Simulation summary

Task: estimate the LAK result for L12 Fe3Ga (Pm-3m) (uniaxially strained by -2.4% along [001]).
Answer: net magnetic moment μ 1.88 μB per atom